crystal	symmetry	system	method	remark	result
Cu5Pt7	P3m1	-	PET-OMat-S (machine-learned potential)	without LO-TO splitting	top zone-centre optical mode 240 cm^-1
Cu5Ge	No. 155	-0.75% uniaxial strain parallel to [11-20]	vdW-DF3-opt2	-	computed energy gap 0.00 eV
MnIrCoPb	F-43m	-	optB88-vdW	-	DOS near E_F (about ±0.2 eV) 0.322 states/eV per atom; mean Fermi speed 5.623 10⁵ m/s; near-E_F spin polarization 71.23 %; maximum atom-resolved spin moment 3.481 Bohr magnetons
Al3Co4Ni2	No. 164	-	DFT (PBEsol)	-	softest optical mode frequency at q = 0 (negative if unstable) 16.70 cm^-1
In5MnLa	No. 123	-1% equibiaxial strain in (100)	PET-OMat-S (machine-learned potential)	-	mean atomic volume 25.1 Å³/atom
MnCa2Cl6	No. 148	-	DFT-LDA	doubtful	electron band mass 4.10 m₀
Ni8Pt2FeMn5	No. 2	-	DFT (PBEsol)	-	magnetic moment 1.42 Bohr magnetons per atom
AgCsS3	No. 15	+2% equibiaxial strain in (001)	evGW0@r2SCAN	-	computed E_g^dir 3.547 eV